Simulation summary

Within r2SCAN on HSE06 geometries, a defect pair of a B substitutional on Mg and a B substitutional on Mg in MgO (Fm-3m) (charge -1, spin 1/2, about C2v symmetry, nucleus: Mg with 6 O at 2.03 to 2.18 Å, 2.67 Å from the atom with the most spin, mean of 4 alike) (remark: the isotropic part lacks core polarization) is found to have an A_iso(²⁵Mg) of 1.01 MHz and an axial component b of the ²⁵Mg hyperfine tensor (A∥ = A_iso + 2b) of 0.10 MHz.
A defect pair of a Mg substitutional on Hf and interstitial Cu in baddeleyite-type HfO2 (charge +2, spin 1/2, about C1 symmetry, nucleus: Mg with 7 O at 2.02 to 2.44 Å and 1 Cu at 2.49 Å, part of the defect, 2.15 Å from the atom with the most spin) was studied in DD-PBE0 on HSE06 geometries (remark: the isotropic part lacks core polarization), where its A_iso(²⁵Mg) equals 2.05 MHz and its axial component b of the ²⁵Mg hyperfine tensor (A∥ = A_iso + 2b) equals -0.31 MHz.